MACE-MPA-0+D3(BJ) (machine-learned potential) run on orthorhombic SrSnO3 [Pnma] finished: heat of formation = -2.52 eV atom⁻¹
r²SCAN+D3(BJ)-ATM run on Ge1 O8 Si1 Ti2 [Immm] (remark: doubtful: it includes the strain energy of another functional's geometry) finished: heat of formation = -2.83 eV atom⁻¹
DFT-PBEsol run on Al2 S3 [R-3c] finished: heat of formation = -1.11 eV atom⁻¹ [lab value: Al2 S3 (P61): formation enthalpy -724 kJ/mol (single crystal, 298 K)]
PET-OMAD-S (machine-learned potential) run on MoGaSi [P3212] finished: heat of formation = -0.39 eV atom⁻¹